First-principles data

HISS run on N dangling bond (backed by three Ga) with O in place of the N near the interface of Si3N4 on the polar faces of GaN, d = 1.0 Å into GaN, interface 2: N-polar GaN(000-1)/Si3N4 (remark: one site in one model; shallow levels aren't counted) finished: q (E_VBM ≤ E_F ≤ E_CBM, GaN) = 0.00 e
transition-state theory on optB88-vdW//r²SCAN+rVV10 run on clean W(110), MoCl5 adsorbed on a full inhibitor layer of 1,3-dimethylimidazol-2-ylidene (bound by IMe → C5H7N2* + ½ H2; 3.4 per nm²), less one molecule per cell,, 1.48 nm² surface unit cell (remark: not checked against measurements; with estimated vibrations) finished: activation energy for molecular desorption from the Arrhenius equation at 400 °C = 3.91 eV, log10 of the first-order rate constant for molecular desorption in s⁻¹ at 250 °C = -19.0, log10 of the first-order rate constant for molecular desorption in s⁻¹ at 400 °C = -10.6, log10 of the first-order rate constant for molecular desorption in s⁻¹ at 550 °C = -5.2